First-principles data

TaMnCo₂ (P3m1) | DFT (r2SCAN) | energy of formation -0.12 eV per atom
NiMnS₂ (P3̄m1) | DFT (r2SCAN) | density 4.79 g/cm³ | energy above competing phases 15 meV/atom | cohesive energy 4.24 eV/atom